Simulation summary

* lanthanum- and titanium-doped Pca2_1 HfO2 with the two dopants on 12.5% and 6.25% of the cation sites respectively and 3.12% of the O sites vacant for charge compensation, stress-free, single Hf26La4Ti2O62 special quasirandom structure, collective polarization reversal through the Pbcm intermediate with oxygen crossing the cation planes: r²SCAN (remark: the same calculation in r2SCAN+rVV10 missed its lab check; the polar phase is strongly distorted; includes an atom's hop to another site; real films switch at far lower fields) Ec (intrinsic, max. path slope, forward) 24.0 MV/cm, intrinsic Ec from the steepest slope of the path (backward) 15.8 MV/cm
* Hf0.5Zr0.5O2 in the polar orthorhombic Pca2_1 structure doped with Si at 6.25% of cation sites and containing uncompensated O vacancies at 3.12% of O sites, unstressed, one Hf15Zr15Si2O62 SQS, uniform polarization inversion, polar → tetragonal → reversed polar: LDA (remark: the same calculation in r2SCAN+rVV10 missed its lab check; the polar phase is strongly distorted; real films switch at far lower fields) Ec (intrinsic, max. path slope, forward) 16.1 MV/cm, intrinsic Ec from the steepest slope of the path (backward) 6.8 MV/cm
* Pca2₁ HfO2 with Sc on 6.25% and Ta on 6.25% of the cation sites, at zero stress, one Hf28Sc2Ta2O64 SQS realization, spatially uniform switching, roles of polar and spacer layers exchanged: LDA (remark: the same calculation in r2SCAN+rVV10 missed its lab check; real films switch at far lower fields) Ec (intrinsic, max. path slope, forward) 21.0 MV/cm, intrinsic Ec from the steepest slope of the path (backward) 20.4 MV/cm
* Zr-doped polar orthorhombic HfO2 (Pca2₁) with Zr on 25% of cation sites, unstressed, one Hf24Zr8O64 SQS, uniform polarization inversion, polar → tetragonal → reversed polar: GGA-PBEsol (remark: the same calculation in r2SCAN+rVV10 missed its lab check; real films switch at far lower fields) Ec (intrinsic, max. path slope, forward) 16.4 MV/cm, intrinsic Ec from the steepest slope of the path (backward) 16.2 MV/cm